Calculated properties

In2AlAs3 in P3m1 was studied in GW (G0W0 from PBE), where its computed band gap equals 0.84 eV.